## interstitial C solute at the 48.9° asymmetric Σ51 GB, (1 -4 0)/(-10 -2 7), in bcc Mo, site ranked 3 of 123 from the most stable by a learned potential, 0.81 solute atoms per nm²
RPBE results
remark: not checked against measurements
segregation energy, E_seg = E(segregated) − E(most stable site in bulk Mo): -2.13 eV